Calculated properties

When an In atom (with a share of the trapped electrons; neighbours O at 2.08, 2.09, 2.27 and 2.31 Å; nearest metal In at 2.83 Å; 2.79 Å from the defect) at interstitial H (charge -1; as a hydroxyl; nearest metals In at 2.6 Å, In at 2.7 Å, In at 2.8 Å, In at 2.8 Å and In at 3.1 Å) in amorphous In2O3 is calculated with LAK on r2SCAN geometries (remark: such values missed their lab check, which had only other elements; a learned potential made the glass; it may ionize in a larger cell; metals trap two of the electrons, and in HSE06 such forms are almost never as stable as charge +1; includes a lasting rearrangement of the glass), the quadrupole coupling C_Q of ¹¹⁵In is 319 MHz and the field-gradient asymmetry η is 0.86.